| crystal | space group | system | functional | remark | result |
|---|---|---|---|---|---|
| TiHf2C3 | I4/mmm | N_C (next to 5 Hf and 1 Ti), 1 of 15 replaced | optB86b-vdW | doubtful: it includes the strain energy of another functional's geometry | substitution energy -2.43 eV |
| pyrargyrite silver thioantimonite | - | Pb_Sb, 1 of 4 replaced | GGA-PBEsol | - | substitution energy 0.05 eV |
| AlGaAs2(11-20) | P3m1 | d_slab = 4.0 Å | GGA-PBE | - | calculated minimum direct band gap 1.939 eV |
| h-magnesia | - | neutral Vac_Mg, 32-atom supercell | GGA-PBE | - | mean radial displacement of the defect's first coordination shell (positive outward) 0.120 angstrom; max. displacement of host atoms 0.153 angstrom |